Simulation summary

- C<sub>6</sub>Hf<sub>2</sub>Ta<sub>3</sub>W (No. 164): PBEsol bulk modulus B<sub>0</sub> 318 GPa